First-principles data

[HSE06 ΔSCF on r2SCAN+rVV10 geometries] bare α-Al2O3(0001), surface Al atom (bonded to 3 O, and to Cl of the adsorbate; 0.3 Å above the adsorbate-free surface's top heavy atom) beside reacted SiCl4 (split into Cl3Si (on Al and O) and Cl (on Al)), coverage 0.73 per nm² (remark: its lab check passed, but had no case like this; its calibration, in a metal, may not carry over; other products may be lower): Al 2p3/2 BE (vs. E_vac of the adsorbate-free surface, one-point calibration to experiment) = 78.87 eV
[RPBE ΔSCF on r2SCAN+rVV10 geometries] clean NiAl(110) slab, surface Al atom (bonded to 6 Ni and 3 Al, and to O and C of the adsorbate; 0.1 Å above the adsorbate-free surface's top heavy atom; one of 2 alike) beside intact adsorbed Mo(CO)6, at a coverage of 1.08/nm² (remark: its lab check passed, but had no case like this; its calibration, in a metal, may not carry over; at best metastable, as a reacted form is lower): Al 2p3/2 binding energy (referenced to the Fermi level, calibrated to one measured line) = 73.02 eV